Simulation summary

r2SCAN+rVV10 run on amorphous Si3N4 with 4.3 NH2 and 4.3 NH per nm², carrying the product of Ru(chd)(CO)3 → Ru(chd)(CO)2* + CO, reaction Ru(chd)(CO)2* + H2 → RuH(CO)2(chd·H)* (and then RuC8H10O2 leaves to the gas), 1.16 nm² cell (remark: its edge-sharing tetrahedra may be unusually reactive; one patch of a glass that a learned potential made; the slab has a lower form) finished: newly formed H-C bond length in the product = 1.17 angstrom, newly formed Ru-H bond length in the product = 1.62 angstrom
r2SCAN ΔSCF on r2SCAN+rVV10 geometries run on fluorinated wurtzite ZnO(10-10), with 11.9 F per nm², surface O atom (bonded to 3 Zn, and to Hf of the adsorbate; 1.7 Å below the adsorbate-free surface's top heavy atom) beside reacted HfCl4 (split into Cl3Hf (on F, O and Zn) and Cl (on Zn)), coverage 0.75 per nm² (remark: its lab check passed, but had no case like this; the surface is metastable, as it has a lower form; other products may be lower) finished: O 1s BE (vs. E_vac of the adsorbate-free surface, one-point calibration to experiment) = 537.50 eV, O 1s core-level shift with respect to the substrate line = 0.33 eV, O 1s initial-state shift vs. the substrate line = 0.10 eV, ΔBE_final(O 1s) vs. substrate peak = 0.23 eV
RPBE on rescaled r2SCAN geometries run on Ag (Fm3̄m, cubic), free-standing 0.78 nm diameter [110] nanowire, 8 atoms per repeat (remark: this method missed its lab check on elements' work functions) finished: electron work function = 4.16 eV
r2SCAN+rVV10 run on tetragonal (P42/nmc) phase of HfO₂ doped with In on 6.25% of cation sites, with 1.56% of the O sites vacant for charge compensation, clamped to the polar phase's (111) plane at +2% biaxial strain, in its own lowest orientation, one quasi-random Hf30In2O63 cell (remark: this method missed its lab check; the tetragonal cell is distorted, and is tetragonal only on average) finished: mean static k value at fixed strain = 32.8, strain-clamped static relative permittivity normal to the film, c axis at about 55° to the normal = 27.1, lowest principal static dielectric constant at constant strain = 19.1, intermediate principal value of the clamped static dielectric tensor = 33.3, highest principal component of the static clamped-strain permittivity = 46.2